- Ti4Ni2P3 (Amm2), neutral Ti vacancy (site 3 of 3), 36-atom cell: r2SCAN D(E) averaged from about 0.4 eV below to about 0.4 eV above E$_F$ 0.594 states/eV per atom
- Si$_2$PN (P2/m, No. 10): SCAN median of the optical transition energies 4.603 eV